Compound & Space group & Case & Functional & Remark & Result \\
\hline
SnGe$_5$SeTe$_5$ & Pm & - & PBEsol & doubtful: the gap is so narrow that the bands may be inverted & reciprocal of the direction-averaged inverse hole effective mass 0.085 mₑ \\
monoclinic AlNbO4 & C2/m & +4.5% shear strain between [100] and [010] & r2SCAN & doubtful & reciprocal of the direction-averaged inverse hole effective mass 2.943 mₑ \\
cadmium beryllium telluride (Cd$_3$Be$_2$Te$_5$) & Imm2 & - & PBEsol+D3(BJ) & - & reciprocal of the direction-averaged inverse hole effective mass 0.234 mₑ \\
TlC$_4$O$_2$F$_2$ & P$\bar{1}$ & -0.75% uniaxial strain along [010] & PBEsol & doubtful & reciprocal of the direction-averaged inverse hole effective mass 2.873 mₑ \\
rhombohedral lanthanum aluminium oxide & R$\bar{3}$c & +3% shear strain between [0001] and [11-20] & r2SCAN & - & reciprocal of the direction-averaged inverse hole effective mass 1.482 mₑ; median optical transition energy 9.646 eV; strain energy 3.004 meV atom⁻¹; shear stress 3.216 GPa \\
gallium aluminum nitride (GaAlN$_2$) & C2/m & - & WC & - & reciprocal of the direction-averaged inverse hole effective mass 0.640 mₑ \\
indium(II) sulfide (InS) & Pnnm & -3% uniaxial strain along [100] & GLLB-SC & - & reciprocal of the direction-averaged inverse hole effective mass 0.661 mₑ \\
SnGe$_3$O$_8$ & C2/m & - & r2SCAN & - & reciprocal of the direction-averaged inverse hole effective mass 1.354 mₑ \\
BaMgAg$_2$Ta$_2$O$_8$ & P$\bar{3}$ & - & LDA & doubtful & reciprocal of the direction-averaged inverse hole effective mass 4.342 mₑ \\
barium zirconium oxide (BaZrO$_3$) & P2$_1$/m & on the lattice of BaTiO3 & LDA & - & reciprocal of the direction-averaged inverse hole effective mass 1.786 mₑ \\
GaB$_4$As$_3$PSb & P1 & -2% biaxial strain in the (100) plane & r2SCAN & - & reciprocal of the direction-averaged inverse hole effective mass 0.230 mₑ; strain energy 11.78 meV atom⁻¹; mean in-plane stress (negative in compression) -6.163 GPa \\
CaGeTe2 & Fd-3m & - & WC & - & reciprocal of the direction-averaged inverse hole effective mass 0.709 mₑ \\
lanthanum scandium oxide (LaScO$_3$) & P2/c & - & HISS & doubtful & reciprocal of the direction-averaged inverse hole effective mass 2.084 mₑ \\
Rb$_2$InGaAs$_2$O & Cm & at 4 GPa & r2SCAN & - & reciprocal of the direction-averaged inverse hole effective mass 0.514 mₑ \\
Mg$_5$SnS$_4$Te$_2$ & P3m1 & - & PBEsol & - & reciprocal of the direction-averaged inverse hole effective mass 0.488 mₑ \\
Cd$_3$GeS$_3$Te & Amm2 & -4.5% biaxial strain in the (001) plane, other dimensions held & PBEsol & - & reciprocal of the direction-averaged inverse hole effective mass 0.419 mₑ; mean in-plane stress (negative in compression) -5.969 GPa \\